Calculated properties

wurtzite GaN [P63mc], interstitial Ru, net spin 0 μB at charge +2 and 1 μB at charge +1 / r²SCAN (remark: one charge is never the lowest (negative U); such energies were too low in their lab check) / vertical photoionization energy (electron release from charge +1) 1.22 eV / vertical emission energy if radiative (hole capture at charge +1) 1.14 eV
β-Si3N4, complex formed by a P-for-Si substitution and H in an interstitial position (P_Si–H_i), total spin moment of 0 μB in the +2 charge state and 1 μB in the +1 charge state, with a metastable structure in the +1 charge state / HSE (remark: one charge is never the lowest (negative U); the pair isn't bound at some charges; such energies were too low in their lab check) / vertical photoionization energy (electron release from charge +1) 3.52 eV / vertical emission energy if radiative (hole capture at charge +1) 2.24 eV
bixbyite In2O3, Al-for-In substitution (AlIn), at the In site with 6 O neighbors (average distance 2.19 Å), spin moment 1 μB in the +1 charge state and 0 μB in the 0 charge state, with the 0 charge state in a metastable structure / HISS (remark: the host also self-traps holes; such values missed their lab check) / vertical photoionization energy (hole release from charge +1) 2.64 eV
β-Ga2O3, Ag-for-Ga substitution (AgGa), Ga sublattice position coordinated by 6 O atoms, mean separation 2.00 Å, total spin magnetization 1 μB (charge state +1), 2 μB (charge state 0) / r²SCAN (remark: the host also self-traps holes; such energies were too low in their lab check) / vertical photoionization energy (hole release from charge +1) 1.36 eV
InGaZnO4 [P2/m], Sb-for-Ga substitution (SbGa), ordered-cation model, N↑ − N↓ equivalent to 1 μB at q = +1 and 0 μB at q = 0 / HSE (remark: one charge is never the lowest (negative U); such energies were too low in their lab check) / vertical photoionization energy (electron release from charge 0) 1.65 eV / vertical emission energy if radiative (hole capture at charge 0) 1.37 eV
diamond cubic Si [Fd-3m], B in an interstitial position (B_i), total spin moment of 0 μB in the +1 charge state and 1 μB in the 0 charge state / HSE (remark: one charge is never the lowest (negative U); such energies were too low in their lab check) / vertical photoionization energy (electron release from charge 0) 0.87 eV / vertical emission energy if radiative (hole capture at charge 0) 0.26 eV
baddeleyite-type HfO2, Br-for-O substitution (BrO), O sublattice position coordinated by 3 Hf atoms, mean separation 2.08 Å, total spin magnetization 1 μB (charge state +4), 0 μB (charge state +3) / HISS (remark: it has rearranged away from the named sites; one charge is never the lowest (negative U); the host also self-traps holes; such values missed their lab check) / vertical photoionization energy (hole release from charge +4) 1.89 eV
monoclinic ZrO2 [P21/c], Co-for-Zr substitution (CoZr), total spin moment of 4 μB in the +1 charge state and 5 μB in the 0 charge state / HISS (remark: the same atoms are lower as another defect; the spin is unsure; the host also self-traps holes; such values missed their lab check) / vertical photoionization energy (hole release from charge +1) 2.50 eV